Computed values

[transition-state theory on r²SCAN+rVV10 (no better than guessing on published processes)] clean Ru(0001) surface versus an a-SiO2 surface with 4.1 OH groups per nm², initial uptake of tricarbonyl(trimethylenemethane)ruthenium after the inhibitor pentanenitrile (100 Pa; a layer with a one-molecule gap in each cell wherever it stays), precursor partial pressure 10 Pa (remark: this method missed its lab check on sticking probabilities; first steps on ideal surfaces, not a film's selectivity; one patch of a glass that a learned potential made; the reference surface relaxed to a lower form; the slab has a lower form; this approach missed its lab check on selectivity; uptake on Ru(0001) may be too high): log10 of the Ru(0001)/SiO2 uptake rate ratio at 150 °C = 7.6